Hf$_{2}$Zr$_{3}$TiIn$_{2}$ [Fmmm] by DFT (r2SCAN) -> average bond length from Zr to its 12 closest atoms 3.112 Å
SrCaRu$_{2}$Pb$_{4}$O$_{12}$ [P$\bar{1}$] by hybrid DFT (HSE06) -> highest spin moment of any atom 1.860 Bohr magnetons
Cu$_{5}$Al$_{2}$Si [I4/mmm] by MACE-MPA-0 (machine-learned potential) -> atomic volume 13 Å^3/atom
Hf2ZrTiSe8 [C2/m], sheet, 2 layers by rev-vdW-DF2 -> valence band maximum below the vacuum level 5.6 eV
LiH$_{3}$Se$_{2}$O$_{6}$ [P1], Se$_\text{i}^{0}$, relative to the pure elements, supercell of 72 atoms by DFT (LDA) (remark: doubtful: it includes the strain energy of another functional's geometry) -> formation energy E$_{f}$ 1.6 eV
Ag5Au3Al6 [Amm2] by mBEEF -> theoretical E$_{gap}$ 0.0 eV
La$_{2}$Rh (11$\bar{2}$0) [R$\bar{3}$m], d$_{slab}$ = 6.4 Å by optPBE-vdW -> electron work function 3.1 eV
In$_{2}$GaPSb$_{2}$ (11$\bar{2}$0) [P3m1], d$_{slab}$ = 4.4 Å by DFT-PBEsol -> E$_{vac}$ − E$_{CBM}$ 3.7 eV